Computed values

compound  symmetry  functional  remark  theoretical mBJ band gap indirectness (E_dir − Eg) [eV]
Ac2HAsO2  Imm2  mBJ  -  0.13
half-Heusler TiPtSn  F-43m  mBJ  -  0.61
KGe  C2/c  mBJ  -  0.07
BiCaLi  P4/nmm  mBJ  -  0.02
NiAgF3  Cmmm  mBJ  -  0.08
BaTiS3  Cmc21  mBJ  -  0.00
Tm2S3  P-1  mBJ  4f levels left out  0.06